Calculated properties

According to r2SCAN, α-Cu$_2$BaSe$_2$ (spin-restricted) has a heat of formation of -1.05 eV atom⁻¹.